First-principles data

| Formula | Symmetry | System | Method | Remark | Result |
|---|---|---|---|---|---|
| tetragonal Ru2Al3 | No. 139 | interstitial O atom, additional low-energy O_i geometry, neighbours Al ×2 and Ru ×4, nearest pristine-lattice Al site at 1.54 Å | DFT-r2SCAN | not checked against measurements | energy above the r2SCAN ground-state configuration (O coordinated by 3 Al and 1 Ru, ZPE not included) 0.11 eV |
| gas-phase SiH4 activation by CoCl2 through oxidative addition to yield CoH(SiH3)Cl2 | - | - | transition-state theory with Eckart tunneling on PW6B95-D3(BJ)//ωB97X-D3(BJ) | the same calculation in ωB97M-V missed its lab check on rates; a lower saddle may exist; part of the path wasn't followed, so the barrier may be higher; needs a change of spin, so may be far slower; may be far slower at low pressure; a path in another spin may be far faster | log10 of the rate constant in cm³ molecule⁻¹ s⁻¹ (100 °C, sextet path, high-pressure limit) -64.6; log10 of the rate constant in cm³ molecule⁻¹ s⁻¹ (200 °C, sextet path, high-pressure limit) -53.4; log10 of the rate constant in cm³ molecule⁻¹ s⁻¹ (300 °C, sextet path, high-pressure limit) -45.9; log10 of the rate constant in cm³ molecule⁻¹ s⁻¹ (400 °C, sextet path, high-pressure limit) -40.7 |
| wz-Al0.67Sc0.33N:Zn,Hf with 8.33% Zn and 8.33% Hf as percentages of all cation sites | - | σ = 0, monodomain, single SQS configuration, Al24Sc16Hf4Zn4N48 | r2SCAN+rVV10 | not checked against measurements; functionals disagree widely | piezoelectric stress constant e33 3.17 C m⁻² |
| Zn/Nb-substituted SrTiO3 in the perovskite structure (1 Ti-site Zn and 2 Ti-site Nb per 4 f.u.) | - | most stable configuration found, fully relaxed, P1 symmetry, pseudocubic a ≤ b ≤ c, clamped single-domain values at 0 K | DFT-PBEsol | the same calculation in r2SCAN+rVV10 missed its lab check; the cell is polar, so this may be a frozen ferroelectric's response; omits the quantum motion that keeps real SrTiO3 non-polar | smallest principal value of the zero-frequency dielectric tensor 48.7; middle eigenvalue of the static dielectric tensor 68.9; max. principal static k-value 146 |
| gas-phase dissociative ionisation to a cation made up of loosely bound fragments (SnH2(NH3) + e⁻ → SnH2⁺ + NH3 + 2e⁻) | - | - | ωB97M-V//ωB97X-D3(BJ) | not checked against measurements | Eth (thermochemical, 0 K) 8.51 eV |
| tetragonal ZrO2 | - | substitutional C on the Zr site, growth conditions chosen to minimise the dopant's formation energy, chemical potentials of -1.89 eV (C) and -8.96 eV (Zr) referenced to the elements | r2SCAN with HSE06 band edges | an unsure finite-size correction; not checked against measurements | defect formation energy at the valence band maximum (q = -4) 20.22 eV |
| a-SiO2 (4.1 OH/nm²) | - | band of the Si-O stretch of OH bonded to Si (mixed with the motion of the slab's own bonds; bend of OH bonded to Si; the higher in wavenumber of 2 such; 3 modes per cell) at the reacting site after the step O-H* + O-MoCl4* → (O)2MoCl3* + HCl (earlier: MoCl5 binds at O-H and loses Cl as HCl), in-plane cell area of 1.5 nm² | r2SCAN+rVV10 | one small patch, and a learned potential made the glass; the product may have lower forms | avg. bond length (stretching bonds) 1.606 Å; bond-projected interatomic force constant in Cartesian coordinates 30.4 eV/Å²; fraction of the band's vibrational character from the assigned motion 55 % |
| WF6 on the Ge(100)-(2×1):H surface, one H on every dimer atom | - | molecularly adsorbed at 0.78 per nm² | rev-vdW-DF2//r2SCAN+rVV10 | not checked against measurements; the gap nearly closes, so it's sensitive to the cell and method | adsorption energy, defined as E(adsorbate/surface) − E(surface) − E(free adsorbate) -0.30 eV |
| gaseous SnMe3(SiCl3) | - | - | PBE0-D3(BJ) | - | total dipole moment 3.20 D; energy of the highest-lying occupied molecular orbital -7.61 eV; calculated H-L gap 7.10 eV; zero-point vibrational energy 299.8 kJ/mol; standard-state entropy at 298 K 516 J/(mol K); harmonic frequency of the mode with the highest IR intensity 565 cm⁻¹ |
| SiH3(ads) on surface-fluorinated α-phase Al2O3(0001) with 15.3 bridging F per 100 Å² | - | molecularly adsorbed at 0.73 per nm² | rev-vdW-DF2//r2SCAN+rVV10 | not checked against measurements | adsorption energy, defined as E(adsorbate/surface) − E(surface) − E(free adsorbate) -0.15 eV |
| the (21-31) twin boundary in hcp Re | - | - | PBEsol with spin–orbit coupling + Landauer transport | the same calculation in r2SCAN missed its lab check | specific resistance 1.79 fΩ m²; R̄ 63.2 %; areal Landauer conductance 0.3526 ×10¹⁵ S/m² |
| interstitial Zn in amorphous Ta2O5 | - | total charge +2, sample mean over the set of cells | DD-PBE0 on r2SCAN geometries | not checked against measurements; a learned potential made the glass | barrier to diffuse 10 Å from its lowest-energy site 1.40 eV |
| an isolated pair of neutral B and In atoms | - | lowest electronic state found, spin-unrestricted | scalar-relativistic CCSD(T) | unlike r2SCAN's | twice the total spin projection (2S_z) at 0.35 Å 0.00 |
| a shorted capacitor of polar (Pca21) Hf0.5Zr0.5O2 (001) between Mo-ended MoN(0001) electrodes | - | 8 cation planes thick, ordered alloy, NiAs-type MoN strained to fit the film, abrupt single-domain model, polarization counted from cubic fluorite | HSE06 band edges on the r2SCAN+rVV10 line-up | this method missed its lab check; the electrode is strained by up to 8.1% | n-type SBH (polarization away from the interface) 1.78 eV; electron SBH at the interface on the head side of the polarization vector 2.52 eV; p-type Schottky barrier with polarisation pointing away from the interface 4.00 eV; hole Schottky barrier height with polarization pointing toward the interface 3.25 eV |
| V_O in amorphous In-Zn-O (In:Zn = 5:1 at. ratio) | - | simulation cell of 174 atoms, sample ID 3 | HISS + transition-state theory with r2SCAN prefactors | a learned potential made the glass; not checked against measurements; corrected for the glass's own relaxation | diffusion activation energy of the defect (charge state +2, 100–400 °C) 1.62 eV; log10 D0 (cm²/s), q = +2, 100–400 °C -0.1 |
| amorphous In-Ga-Zn oxide (In:Ga:Zn = 2:2:1) | - | In atom (bonded to 5 O; 3.04 Å from the defect) at interstitial H (charge +1; as a hydroxyl; nearest metals Ga at 2.5 Å, Zn at 2.6 Å, In at 2.8 Å, In at 2.8 Å and In at 3.0 Å) | DFT-r2SCAN | such values missed their lab check, which had only other elements; a learned potential made the glass; the sign means little, as η is near 1 | ¹¹⁵In quadrupolar coupling constant C_Q -111 MHz; asymmetry parameter η of the electric field gradient tensor 0.95 |